Simulation summary

rutile SnO2 [P42/mnm], Au substituting for Sn, 25% Au by HSE06 hybrid DFT => computed E_LUMO − E_HOMO 0.000 eV
Ge2As2Te5 [P-3m1], Pt substituting for Te (next to 3 As), 20% Pt by DFT-LDA => computed E_LUMO − E_HOMO 0.000 eV
MgV2P2O10 [C2/m], Cr substituting for V, 1 in 6 by DFT (PBEsol) => computed E_LUMO − E_HOMO 0.020 eV
V2Se3 [Cm] by vdW-DF2 => computed E_LUMO − E_HOMO 0.141 eV
ordered MoS₁.₄Se₀.₂Te₀.₄, I(Te) (site 2 of 2) in a sheet, 16.7% I by HSE06 hybrid DFT => computed E_LUMO − E_HOMO 0.844 eV, net μ_spin per cell 1 Bohr magnetons, largest local spin magnetic moment μ_spin 0.634 Bohr magnetons
cubic Cu₃N [Pm-3m, No. 221], Be(Cu), 1 in 24 by SG4 => computed E_LUMO − E_HOMO 0.000 eV
LiNbO3-type ZnTiO3 [R3c], Ni substituting for Ti, 1 in 8 by DFT (PBEsol) => computed E_LUMO − E_HOMO 0.971 eV
kesterite Cu₂ZnSnSe₄, Re(Cu) (site 1 of 2), 1 in 10 by optB88-vdW => computed E_LUMO − E_HOMO 0.000 eV